First-principles data

Q: What does HSE give for a Si dangling bond (backed by three Si, a model of the Pb1 centre) near the interface of Si(001)/SiO₂ interface (Si side, 0.7 Å from interface 2, Fermi level at the top of the Si valence band, w.r.t. H₂ molecules) (remark: one site in one model; not checked against measurements)?
A: The formation energy from the H-passivated site (charge +1) is 1.36 eV, the formation energy from the H-passivated site (charge 0) is 1.22 eV and the formation energy from the H-passivated site (charge -1) is 2.16 eV.